First-principles data

Within r2SCAN-L, YPt2Ge2 (P4/nmm, #129) (at 9 GPa) is found to have an electronic DOS in a window of about ±0.2 eV centered on the Fermi energy of 0.473 states/eV per atom. Within SCAN+rVV10, Ti4MoCu3 (P4/mmm) (-2.4% uniaxial strain along [100]) is found to have an electronic DOS in a window of about ±0.2 eV centered on the Fermi energy of 0.799 states/eV per atom, a spin polarisation in the vicinity of the Fermi level of 4.37 % and a largest single-site spin moment (m_max) of 0.726 μB. HfFePd6 (P4/mmm, #123) (-2.4% biaxial strain in the (001) plane) was studied in HSE12s, where its electronic DOS in a window of about ±0.2 eV centered on the Fermi energy equals 0.189 states/eV per atom, its spin polarisation in the vicinity of the Fermi level equals -3.52 % and its largest single-site spin moment (m_max) equals 4.074 μB. Within LDA, Ge3Sn2C3 (P-6m2, #187) is found to have an electronic DOS in a window of about ±0.2 eV centered on the Fermi energy of 0.362 states/eV per atom.